Simulation summary

At the r²SCAN level, the (112) surface of Ta4W3 (space group I4/mmm) shows a surface energy γ of 3.14 J/m2. At the r²SCAN level, Be₇FeAl₈Si₈N₂₄ (space group P1) shows a mean atomic volume of 9.2 Å³/atom. At the r²SCAN level, TmAsS (space group Pnma) shows a density ρ of 7.67 g/cc, a ΔE vs. competing phases of -40 meV per atom and a N(E_F) of 0.01 per eV per atom. At the r²SCAN level, the (123) facet of Ta₆Mo₅Ni (space group Immm) (no spin) shows an E_vac − E_F of 4.61 eV. According to r²SCAN, LaPd2Pt3 (space group P6/mmm) has a density ρ of 14.02 g/cc, a ΔE vs. competing phases of -10 meV per atom, a cohesive energy per atom of 5.64 eV atom⁻¹ and a N(E_F) of 0.74 per eV per atom. At the r²SCAN level, NdCo12B6 (space group R-3m) shows a density ρ of 8.10 g/cc, a ΔE vs. competing phases of -2 meV per atom and a N(E_F) of 0.55 per eV per atom. At the r²SCAN level, Mn₂Fe₂₁B₆ (space group Fm3̄m) shows a mean atomic volume of 10.5 Å³/atom. At the r²SCAN level, K₄U₃O₁₀ (space group I4/mmm) shows a volumetric swelling on lithium uptake of 8.0 %, an average Li intercalation voltage of 1.15 V, an average binding energy of interstitial Li of 1.15 eV, a number of Li atoms inserted per formula unit of 1 and an energy above the convex hull of competing phases when fully loaded with lithium of 33 meV per atom.